{"formula": "N", "sg": "C2/c", "case": "+2% strain along [001], no Poisson relaxation", "xc": "r²SCAN+D3(BJ)", "uniaxial tensile stress (negative in compression) [GPa]": 0.180, "energy relative to the unstrained structure [meV atom⁻¹]": -0.665}
{"formula": "InGa3P3As", "sg": "Amm2", "case": "uniaxial [001] strain of -1%", "xc": "MS-B86bl", "uniaxial tensile stress (negative in compression) [GPa]": -0.908}
{"formula": "SrHgSi", "sg": "P63/mmc", "case": "+0.8% uniaxial strain along [0001]", "xc": "r2SCAN", "remark": "doubtful: the k-mesh, or the interpolation on it, may be too coarse", "uniaxial tensile stress (negative in compression) [GPa]": 0.508}
{"formula": "NbGa3", "sg": "I4/mmm", "case": "uniaxial [001] strain of +1.6%", "xc": "r2SCAN", "uniaxial tensile stress (negative in compression) [GPa]": 3.960}